Within GGA-PBEsol, the yttrium gallium nitride YGa5N6 (P2/m, no. 10) is found to have a density of 7.018 g/cc, a mean distance to the closest neighbouring atom of 2.093 Å, a cell length a of 5.305 Å, a lattice constant b of 3.098 Å, a c-axis length of 7.508 Å and a cell angle beta (conventional cell) of 90.47 degrees.

SnGe4O5 (I4/mmm, no. 139) was studied in GGA-PBE, where its density equals 4.468 g/cc, its mean distance to the closest neighbouring atom equals 1.995 Å, its cell length a equals 3.306 Å, its c-axis length equals 33.27 Å and its average nearest-neighbor distance at the 6-coordinate O site equals 2.424 Å.